DFT results

a (311)-oriented PtAg₃ surface (space group Pm-3m) (7.3 Å film) was studied in r²SCAN+D3(BJ)-ATM+SOC, where its work function equals 4.58 eV. a (101)-oriented HfTa₅Mo₄ surface (space group P4/mmm) (12.6 Å film) was studied in MS-B86bl, where its work function equals 3.58 eV. Within DFT-PBEsol, a slab cut parallel to the (100) plane of MgHfBi (about 11 Å thick ({110} on the underlying tetragonal axes), with Hg for the outermost Mg) is found to have a work function of 4.17 eV. Within DFT-r2SCAN, a (001)-oriented In₂PSb surface (space group P2₁/m) (10.8 Å film) is found to have a work function of 4.14 eV.